{"formula": "In-for-As substitution near the interface of HfO2 with In-terminated InAs(001)", "case": "5.0 Å into the InAs from interface 2, the lower cation-terminated (001) face of InAs against HfO2, at a site bonded to 4 In", "xc": "DFT-HSE06", "remark": "one site in one model; one charge is only metastable; includes a wider rearrangement of the stack; this method missed its lab check; includes rebonding", "vertical charge transition level above the InAs VBM (charge +3 → +2) [eV]": 0.38, "E_relax after vertical transition (+3 → +2) [eV]": 0.56, "vertical charge transition level above the InAs VBM (charge +2 → +3) [eV]": -0.59, "E_relax after vertical transition (+2 → +3) [eV]": 0.41, "mass-weighted displacement ΔQ between charge states +3 and +2 [amu^½ Å]": 23.3}